| formula | system | theory | remark | result |
|---|---|---|---|---|
| a-InGaZnO (In:Ga:Zn = 2:1:1) | O atom (bonded to 3 In and 1 Zn at 1.96 to 2.32 Å), no defects, quench #6 | LAK on r2SCAN geometries | such values missed their lab check; a learned potential made the glass | quadrupole coupling C_Q of ¹⁷O 2.18 MHz |
| amorphous InGaZnO$_{4}$ with a low mass density of 5.53 g cm⁻³ | O atom (bonded to 1 In, 1 Ga and 2 Zn at 1.83 to 2.49 Å), no defects, quench #6 | r2SCAN with semicore states | such values missed their lab check; a learned potential made the glass | quadrupole coupling C_Q of ¹⁷O 4.07 MHz |
| amorphous In-Ga-Zn oxide (In:Ga:Zn = 1:3:2) | O atom (bonded to 2 Ga and 1 Zn; 2.78 Å from the defect) at an O vacancy holding one H (charge +1; as H on metal; the missing O was bonded to 1 In and 2 Ga; nearest metals Ga at 1.8 Å, In at 2.1 Å, Ga at 2.8 Å, Ga at 3.2 Å and Ga at 3.2 Å) | DFT (r2SCAN) | such values missed their lab check; a learned potential made the glass | quadrupole coupling C_Q of ¹⁷O 5.29 MHz; field-gradient asymmetry η 0.28 |
| a-InGaZnO (In:Ga:Zn = 1:1:4) | O atom (bonded to 1 In, 1 Ga and 2 Zn; to 1 In and 3 Zn without the defect; 2.70 Å from the defect) at an O vacancy (charge +2; the missing O was bonded to 1 In, 1 Ga and 2 Zn; nearest metals Ga at 2.0 Å, Zn at 2.1 Å, Zn at 2.6 Å, In at 2.7 Å and Zn at 3.2 Å) | LAK on r2SCAN geometries | such values missed their lab check; a learned potential made the glass; includes a lasting rearrangement of the glass | quadrupole coupling C_Q of ¹⁷O 3.23 MHz |